First-principles data

With r²SCAN+U, we obtain for La2MnSbO7 in Imma a formation energy of -2.8 eV per atom.
With r²SCAN, we obtain for Sn₂Pd₃Sr in P6/mmm a formation energy of -0.7 eV per atom.